r2SCAN+rVV10 gives a surface Ge atom (bonded to 3 Ge, and to Hf of the adsorbate; 0.3 Å below the adsorbate-free surface's top heavy atom) beside the adsorbed product of the step HfCl4 → HfCl3* + Cl* on bare Ge(100) in the p(2×2) buckled-dimer reconstruction (at a coverage of 0.78/nm²) (remark: the product may have lower forms) a shortest bond length Ge-Ge of 2.46 Å, a longest bond length Ge-Ge of 2.56 Å and a bond length Ge-Hf (to the adsorbate) of 2.63 Å.